Calculated properties

formula; system; method; remark; result
Cu_Al at the Σ5(210)[001] STGB in NiAl (CsCl structure); GB solute coverage = 5.45 atoms nm⁻²; r²SCAN + Landauer transport; "this method missed its lab check on pure metals' clean boundaries; may not be converged"; "solute-induced increase in specific grain boundary resistance 0.15 fΩ m²; resistance–area product (RA) 0.968 fΩ m²; R̄ 49.6 %; G/A (Landauer) 0.5126 ×10¹⁵ S/m²"
gaseous TiH2(CH3)Cl; -; ωB97X-D3(BJ); -; dipole moment μ 1.73 D